First-principles data

| Crystal | Case | Theory | Remark | log10[k(250 °C)/s⁻¹] for the adsorbed precursor state reacting |
|---|---|---|---|---|
| hydroxylated monoclinic HfO2(-111) slab with a terminal OH density of 2.3 nm⁻² and a bridging OH density of 2.3 nm⁻² | reaction [C6H5N]H* + Hf(NMe2)4 → [C6H5N]Hf(NMe2)3* + HNMe2 (Hf(NMe2)4 = tetrakis(dimethylamido)hafnium) at a full inhibitor layer of aniline (bound by aniline + OH* → C6H6N* + H2O; 4.6 per nm²), less one molecule per cell,, cell footprint 1.31 nm², gas pressure set to 10 Pa | transition-state theory on ωB97M-V//r2SCAN+rVV10 | not checked against measurements; from a constrained structure, not a true saddle; with estimated vibrations | -31.6 |